{"compound": "TaWAs4", "space_group": "Cm", "system": "wavelength: 633, thickness: 10", "method": "r²SCAN", "chroma √(a*² + b*²)": 1, "solar absorptance of a flat surface [%]": 54, "light transmittance τ_v for a 10-nm-thick layer [%]": 24, "bandwidth of hyperbolic dispersion [eV]": 0.10}
{"compound": "Ti2Ag2Al", "space_group": "I4/mmm", "method": "r²SCAN", "chroma √(a*² + b*²)": 3, "CIE L*": 83, "yellowness (b*)": 1, "smallest eigenvalue of the plasma frequency tensor [eV]": 2.61, "solar absorptance of a flat surface [%]": 38, "plasmonic figure of merit −ε′/ε″ at 300 nm": 0.79}
{"compound": "Re2Cu8Al5", "space_group": "I4/mmm", "system": "wavelength: 633, thickness: 10", "method": "r2SCAN+rVV10", "chroma √(a*² + b*²)": 8, "solar absorptance of a flat surface [%]": 38, "light transmittance τ_v of a layer of thickness 10 nm under daylight illumination [%]": 32, "bandwidth of hyperbolic dispersion [eV]": 0.00, "difference in %R between polarizations (λ = 633 nm) [points]": 27}
{"compound": "Tl4NbMoS4", "space_group": "Pm", "system": "wavelength: 633, thickness: 10", "method": "r²SCAN", "chroma √(a*² + b*²)": 2, "solar absorptance of a flat surface [%]": 44, "light transmittance τ_v of a layer of thickness 10 nm under daylight illumination [%]": 42, "bandwidth of hyperbolic dispersion [eV]": 0.75, "difference in %R between polarizations (λ = 633 nm) [points]": 28}
{"compound": "Lu2SnC", "space_group": "P63/mmc", "system": "wavelength: 633, thickness: 10", "method": "GGA-PBEsol", "chroma √(a*² + b*²)": 10, "solar absorptance of a flat surface [%]": 46, "light transmittance τ_v of a layer of thickness 10 nm under daylight illumination [%]": 37, "bandwidth of hyperbolic dispersion [eV]": 0.47, "difference in %R between polarizations (λ = 633 nm) [points]": 26}
{"compound": "Li3Pd4Pb", "space_group": "P4/mmm", "system": "wavelength: 633, thickness: 10", "method": "r²SCAN", "chroma √(a*² + b*²)": 5, "solar absorptance of a flat surface [%]": 31, "light transmittance τ_v of a layer of thickness 10 nm under daylight illumination [%]": 33, "bandwidth of hyperbolic dispersion [eV]": 0.00, "difference in %R between polarizations (λ = 633 nm) [points]": 8}
{"compound": "L21 ScPd2In", "system": "wavelength: 633, thickness: 10", "method": "GGA-PBEsol", "chroma √(a*² + b*²)": 1, "solar absorptance of a flat surface [%]": 41, "light transmittance τ_v for a 10-nm-thick layer [%]": 47, "bandwidth of hyperbolic dispersion [eV]": 0.00}
{"compound": "NaAl6Ge", "space_group": "Cmcm", "system": "wavelength: 633, thickness: 10", "method": "r2SCAN+rVV10", "chroma √(a*² + b*²)": 6, "solar absorptance of a flat surface [%]": 22, "light transmittance τ_v of a layer of thickness 10 nm under daylight illumination [%]": 8, "bandwidth of hyperbolic dispersion [eV]": 0.81, "difference in %R between polarizations (λ = 633 nm) [points]": 10}
{"compound": "ordered AgCd0.5Zn0.5", "space_group": "P4/mmm", "system": "wavelength: 633, thickness: 10", "method": "r²SCAN", "chroma √(a*² + b*²)": 4, "solar absorptance of a flat surface [%]": 19, "light transmittance τ_v of a layer of thickness 10 nm under daylight illumination [%]": 31, "bandwidth of hyperbolic dispersion [eV]": 0.00, "difference in %R between polarizations (λ = 633 nm) [points]": 5}
{"compound": "Ti5Tc2Zn", "space_group": "P4/mmm", "system": "wavelength: 633, thickness: 10", "method": "r²SCAN", "chroma √(a*² + b*²)": 3, "solar absorptance of a flat surface [%]": 44, "light transmittance τ_v for a 10-nm-thick layer [%]": 18, "bandwidth of hyperbolic dispersion [eV]": 0.00}
{"compound": "Li9Cu5Si5", "space_group": "R3m", "method": "r²SCAN", "chroma √(a*² + b*²)": 6, "CIE L*": 63, "colour coordinate a*": 6, "yellowness (b*)": 1, "smallest eigenvalue of the plasma frequency tensor [eV]": 4.80, "solar absorptance of a flat surface [%]": 39}
{"compound": "CuIn2", "space_group": "Fm-3m", "system": "wavelength: 633, thickness: 10", "method": "r²SCAN", "chroma √(a*² + b*²)": 5, "solar absorptance of a flat surface [%]": 21, "light transmittance τ_v of a layer of thickness 10 nm under daylight illumination [%]": 10, "bandwidth of hyperbolic dispersion [eV]": 0.00, "difference in %R between polarizations (λ = 633 nm) [points]": 0}
{"compound": "BaPd2Al2", "space_group": "P4/nmm", "system": "wavelength: 532, thickness: 10", "method": "GGA-PBEsol", "chroma √(a*² + b*²)": 19, "solar absorptance of a flat surface [%]": 31, "light transmittance τ_v of a layer of thickness 10 nm under daylight illumination [%]": 39, "bandwidth of hyperbolic dispersion [eV]": 0.00, "difference in %R between polarizations (λ = 532 nm) [points]": 1}
{"compound": "YNiBeSi", "space_group": "Cmcm", "system": "wavelength: 633, thickness: 10", "method": "GGA-PBEsol", "chroma √(a*² + b*²)": 5, "solar absorptance of a flat surface [%]": 45, "light transmittance τ_v for a 10-nm-thick layer [%]": 25, "bandwidth of hyperbolic dispersion [eV]": 0.00}
{"compound": "HfRe", "space_group": "Pm-3m", "system": "wavelength: 800, thickness: 10", "method": "GGA-PBEsol", "chroma √(a*² + b*²)": 9, "solar absorptance of a flat surface [%]": 35, "light transmittance τ_v for a 10-nm-thick layer [%]": 35, "bandwidth of hyperbolic dispersion [eV]": 0.00}
{"compound": "ZrPtP", "space_group": "Pnma", "system": "wavelength: 633, thickness: 10", "method": "GGA-PBEsol", "chroma √(a*² + b*²)": 2, "solar absorptance of a flat surface [%]": 48, "light transmittance τ_v of a layer of thickness 10 nm under daylight illumination [%]": 20, "bandwidth of hyperbolic dispersion [eV]": 0.00, "difference in %R between polarizations (λ = 633 nm) [points]": 3}